Calculated properties

Q: What does HSE06+D3(BJ) give for Nb2CSe2 [R-3m] (input structure in space group R-3m)?
A: The ΔE_f is -0.93 eV atom⁻¹.

Q: What does N12 give for TaMo2S3Se3 [Cm] (remark: doubtful: it includes the strain energy of another functional's geometry)?
A: The ΔE_f is -0.82 eV atom⁻¹.